[RPBE//rev-vdW-DF2] the reaction Ti(NH3)Br2* → Ti(NH2)Br2* + H* on N/Ti-terminated TiN(100) (remark: this method puts whole depositions too far uphill): ΔE_rxn (species adsorbed separately) = -0.24 eV
[rev-vdW-DF2] reaction Ti(N(CH3)2)4* → Ti(CH3NCH2)(N(CH3)2)3* + H* on Si-terminated TiSi(210) (axes b < c < a) (remark: this method puts whole depositions too far uphill): ΔE_rxn (species adsorbed separately) = -0.03 eV
[rev-vdW-DF2] dissociation of adsorbed AlCl₃ into adsorbed AlCl₂ and Cl on Ir(111) (remark: this method puts whole depositions too far uphill): ΔE_rxn (species adsorbed separately) = -0.05 eV
[optB88-vdW//rev-vdW-DF2] decomposition of adsorbed CH2N(CH2)CHC(CH2)O to adsorbed CH2NCHC(CH2)O and adsorbed CH2 on the Cu(111) surface (remark: not checked against measurements): ΔE_rxn (species adsorbed separately) = 0.71 eV
[r2SCAN+rVV10] a-SiCN:H with 39 at.% H (modeled as Si36N22C28H54), reaction Si-H + NH3 → Si-NH2 + H2 of one molecule with one Si-H bond, lowest found in a search over such bonds (remark: this method missed its lab check on reaction energies; the glass is a bond-switching model): reaction energy (relative to the gas-phase molecule and pristine glass, by-product in the gas phase, negative if exothermic) = -0.71 eV
[optB88-vdW//r2SCAN+rVV10] amorphous Si3N4 surface with 4.3 NH2 nm⁻² and 4.3 NH nm⁻², reaction N-H* + MoCp2H2 → N-MoH(C5H5)2* + H2 (MoCp2H2 = bis(cyclopentadienyl)dihydridomolybdenum) at a full inhibitor layer of acetylacetone (enol) (bound by Hacac + NH2* → C5H7O2* + NH3; 3.4 per nm²), less one molecule per cell,, 1.16 nm² cell (remark: not checked against measurements; its edge-sharing tetrahedra may be unusually reactive; one patch of a glass that a learned potential made; the separated products may be too high; the slab has a lower form): reaction energy from the separated reactants to the separated products = 0.67 eV
[optB88-vdW//rev-vdW-DF2] reaction Al(Me-amd)(C2H5)* → Al(C2H5)* + Me-amd* on Al-terminated RuAl(100), Me-amd: N,N'-dimethylacetamidinate (remark: this method puts whole depositions too far uphill): ΔE_rxn (species adsorbed separately) = 0.50 eV
[rev-vdW-DF2//r2SCAN+rVV10] Ru (0001), bare, reaction Ru(dmbd)(CO)3 → C9H9O3Ru* + H* (by C-H scission; Ru(dmbd)(CO)3 = tricarbonyl(2,3-dimethylbutadiene)ruthenium) at a full inhibitor layer of 3-hexyne (bound by hexyne → C6H9* + ½ H2; 3.2 per nm²), 1.57 nm² cell (remark: not checked against measurements; a product has no bond to the surface, and might desorb; the inhibitors move aside, over an unknown barrier): energy of the adsorbed products relative to the separated reactants = 1.16 eV
[r2SCAN+rVV10] Si(100)-(2×1) with two Cl per dimer, one on each dimer atom, reaction Cl* + AsH3 → AsH2* + HCl, 1.18 nm² cell (remark: not checked against measurements; the gaseous product is hardly bound there): energy of the adsorbed products relative to the separated reactants = 0.48 eV
[r2SCAN+rVV10//rev-vdW-DF2] reaction Al(CH3CH(CH2)CH3)2* + TiCpCl3* → Al(CH3CH(CH2)CH3)2Cl* + TiCpCl2* on Al-terminated Al3Ti(110) (remark: this method puts whole depositions too far uphill; may include the slab's own magnetism): ΔE_rxn (species adsorbed separately) = -1.02 eV
[optB88-vdW//rev-vdW-DF2] the reaction PF2O* → PFO* + F* on Rh(111) (remark: not checked against measurements): ΔE_rxn (species adsorbed separately) = 0.59 eV
[optB88-vdW//rev-vdW-DF2] surface reaction between N(CH3)2* and N2H4* giving HN(CH3)2* and NH2NH* on molybdenum (110) (remark: not checked against measurements): ΔE_rxn (species adsorbed separately) = -0.53 eV